Simulation summary

According to SevenNet-l3i5 (machine-learned potential), BiSb5As6 in #8 has a polycrystalline shear modulus in the Voigt-Reuss-Hill approximation of 12.22 GPa, an E_VRH of 31.84 GPa, a highest Γ-point phonon frequency of the simulation cell of 204.5 cm-1 and a SbAs–BiAs mixing energy (C2/m endmembers as reference) of 0.985 meV per atom.
According to GGA-PBE, LiNa3O2 in Ibam has a polycrystalline shear modulus in the Voigt-Reuss-Hill approximation of 10.31 GPa, an E_VRH of 28.16 GPa, a highest Γ-point phonon frequency of the simulation cell of 450.4 cm-1, a ν_H of 0.365, a longitudinal wave speed c_L in a polycrystal of 4.979 km s⁻¹ and a polycrystalline transverse sound velocity of 2.295 km s⁻¹.
According to Stillinger-Weber (force field), CdHg2STe2 in P3m1 has a polycrystalline shear modulus in the Voigt-Reuss-Hill approximation of 18.76 GPa, an E_VRH of 49.67 GPa, an elastic stiffness coefficient c11 of 71.50 GPa, an elastic stiffness coefficient c12 of 32.88 GPa, an elastic stiffness coefficient c13 of 33.34 GPa and an elastic stiffness coefficient c33 of 81.89 GPa.
At the SevenNet-0 (machine-learned potential) level, Cs2TiPCl in #187 shows a polycrystalline shear modulus in the Voigt-Reuss-Hill approximation of 6.78 GPa, an E_VRH of 18.33 GPa, an elastic stiffness coefficient c11 of 32.00 GPa, an elastic stiffness coefficient c12 of 24.94 GPa, an elastic stiffness coefficient c13 of 5.78 GPa and an elastic stiffness coefficient c33 of 49.42 GPa.